First-principles data

S-doped wurtzite ZnO (4.17% anion substitution), stress-free, Zn48O46S2 cell by PBEsol (remark: not checked against measurements) -> longitudinal sound speed along c at open circuit 6.34 km/s